{"compound": "IrSr", "space_group": "R-3m", "method": "r²SCAN+rVV10", "normalized volume derivative of the magnetic moment, (V/M)(dM/dV)": 0.30, "bulk modulus −V(∂P/∂V) [GPa]": 27.2}
{"compound": "Cl6GaPaRb", "space_group": "P-31c", "method": "r²SCAN+rVV10", "formation energy [eV atom⁻¹]": -1.95}
{"compound": "O5SeV", "space_group": "C2/c", "method": "r²SCAN", "closest Se–O contact distance [Å]": 1.64, "closest V–O contact distance [Å]": 1.80}
{"compound": "Cr2EuNaO8", "space_group": "I-4m2", "method": "r²SCAN", "basal-plane hole effective mass [m_0]": 31, "hole effective mass along the c axis [m_0]": 27}
{"compound": "P7Pd9Zr5", "space_group": "Amm2", "method": "r²SCAN", "remark": "metallic, and in good metals electrons carry most of the heat", "B/G ratio": 2.91, "P-wave velocity VP [km s⁻¹]": 5.29, "shear-wave speed cs [km s⁻¹]": 2.57, "vm [km s⁻¹]": 2.89, "Debye temp. [K]": 343, "minimum lattice contribution to the thermal conductivity [W m-1 K-1]": 0.92}
{"compound": "Cl8Cu2NaPa", "space_group": "P-1", "method": "r²SCAN+rVV10 shifted to the HSE06 gap", "absorption threshold for vertical transitions at α = 10 μm⁻¹ [eV]": 1.95, "ideal solar cell efficiency for a 0.5 μm thick absorber with direct absorption only [%]": 20.6}
{"compound": "Sr3UO6", "space_group": "P21/c", "method": "r²SCAN shifted to the HSE06 gap", "long-wavelength limit of the optical refractive index n∞": 1.90, "optical permittivity ε_opt": 3.59, "RI at 589 nm": 1.93, "double refraction at long wavelengths": 0.024, "Δn at 589 nm": 0.025, "Abbe number": 35}
{"compound": "AgFe2Pt8", "space_group": "C2/m", "method": "r²SCAN", "density of states at the Fermi energy including spin-orbit interaction [per eV per atom]": 0.66}
{"compound": "Au3Ca2La", "space_group": "P4/mmm", "method": "r²SCAN", "avg. Bader charge (Ca) [e]": 1.39, "avg. Bader charge (La) [e]": 1.50, "avg. Bader charge (Au) [e]": -1.43}
{"compound": "B4VW3", "space_group": "Pmm2", "method": "r²SCAN", "small-sphere absorption in water over the 400–700 nm range [μm²/μm³]": 15, "small-sphere absorption in water over the 700–1350 nm range [μm²/μm³]": 4.4}
{"compound": "Gd2CF2", "space_group": "P-3m1", "method": "r²SCAN", "avg. Bader charge (Gd) [e]": 1.92, "avg. Bader charge (C) [e]": -2.16, "avg. Bader charge (F) [e]": -0.84}
{"compound": "LiNaO6V2", "space_group": "C2/c", "method": "r²SCAN", "E above hull [meV atom⁻¹]": 0.0, "E_coh [eV atom⁻¹]": 5.43, "crystallographic density Dx [g/cm^3]": 2.84}
{"compound": "C40H24F4N2O8Ru2", "space_group": "P-1", "method": "HSE06", "calculated Eg (direct) [eV]": 0.89}
{"compound": "BrHoMoO4", "space_group": "P-1", "method": "r²SCAN shifted to the HSE06 gap", "real part of the refractive index at 589 nm with the electric field 12° off the b axis": 2.01, "RI at 589 nm (vibration direction 17° from a)": 2.10, "index of refraction at 589 nm for light polarized perpendicular to the ab-plane": 2.14}
{"compound": "F7RbTl2Zn2", "space_group": "I4/mmm", "method": "HSE06", "calculated energy band gap [eV]": 5.17}
{"compound": "NdCoSb3", "space_group": "Pbcm", "method": "r²SCAN", "formation energy [eV atom⁻¹]": -0.59}